Computed values

When the first transition state in the aqueous oxidation of the Ge-Si bond of GeHF2-SiH3 (a cluster model of SiGe) by H2O2 (3 further explicit waters, etchant at 1 mol/L, multistep oxidation; at this point: Si-O forms and H transfer) is calculated with ωB97M-V/SMD//B3LYP-D4, the Ge-Si Wiberg bond order (bond to the leaving group) is 0.67, the intrinsic atomic orbital charge on the central Ge is 0.92 e and the intrinsic atomic orbital charge on the leaving Si is 0.68 e.